Crystal; Space group; Theory; Remark; ΔEf [eV atom⁻¹]
AgCuNiSn; Ama2, No. 40; vdW-DF-cx; doubtful: it includes the strain energy of another functional's geometry; -0.04